When cubic MgPtCuTl [F-43m] is calculated with PET-OMAD-S (machine-learned potential), the atomic volume is 16.6 Å^3/atom. We ran PBEsol on SrPd2In5 [C2/m] (on the lattice of SrCu2In5) (remark: without LO-TO splitting) and found that its maximum zone-center phonon frequency (no LO-TO splitting) is 228 cm⁻¹. When trigonal Nb<sub>6</sub>CN<sub>2</sub> [P-31m] is calculated with HISS+SOC, the density of electronic states g(E) within roughly 0.2 eV on either side of the Fermi level is 0.257 states/eV per atom. We ran MACE-MPA-0 (machine-learned potential) on tetragonal TaW<sub>2</sub>Ti<sub>2</sub> [I4/mmm] and found that its formation energy per atom is 0.01 eV/atom. We ran PBEsol on monoclinic ScW<sub>5</sub> [P2/m] and found that its density of electronic states g(E) within roughly 0.4 eV on either side of the Fermi level is 0.675 states/eV per atom. When tetragonal Ba<sub>2</sub>ZrS<sub>2</sub>Te<sub>2</sub> [I4/mmm] is calculated with HSE06, the calculated E<sub>gap</sub> is 0.63 eV. When monoclinic Sn<sub>3</sub>O<sub>4</sub> (tritin tetroxide) [P2<sub>1</sub>/c] is calculated with r²SCAN+rVV10, the atomic volume is 16.1 Å^3/atom. When rhombohedral CaMgSbCl [R-3m] is calculated with HSE06+D3, the lowest zone-centre optic mode frequency (negative when imaginary) is 64.50 cm⁻¹. When tetragonal Mg<sub>2</sub>Pd [I4/mcm] is calculated with r2SCAN (remark: doubtful), the density of electronic states g(E) within roughly 0.2 eV on either side of the Fermi level is 0.237 states/eV per atom. We ran r2SCAN on orthorhombic SrPbTi<sub>2</sub>O<sub>6</sub> [Pmm2] and found that its atomic volume is 12.4 Å^3/atom. When monoclinic Be<sub>2</sub>Zn<sub>2</sub>TeSe<sub>3</sub> [Pm] (under biaxial strain of +2% in the (100) plane, other dimensions fixed) is calculated with HSE12, the calculated direct gap E<sub>g</sub>,dir is 2.555 eV, the elastic strain energy is 8.211 meV atom⁻¹ and the mean in-plane normal stress in the tension-positive convention is 2.966 GPa. When Sr2LaNbO6 [C2/m] is calculated with rev-vdW-DF2, the formation energy per atom is -3.26 eV/atom.